According to r²SCAN, Bi2InS4I in C2/m has a me* of 0.37 mₑ. At the GGA-PBEsol level, ordered MgS0.25Se0.5Te0.25 in C222 (+0.8% [001] uniaxial strain) shows a me* of 0.20 mₑ.